Simulation summary

Compound	Symmetry	System	Theory	Thermoelectric power (TEP) at 600 K with doping of 1e+18 per cubic centimetre [μV/K]	Thermoelectric power (TEP) at 600 K with doping of 1e+19 per cubic centimetre [μV/K]	Thermoelectric power (TEP) at 600 K with doping of 1e+20 per cubic centimetre [μV/K]	Thermoelectric power (TEP) at 600 K with doping of 1e+21 per cubic centimetre [μV/K]
Ba3Pt2ZrO9	P6_3/mmc	holes in the valence band	HSE06 with spin–orbit coupling	770	571	373	178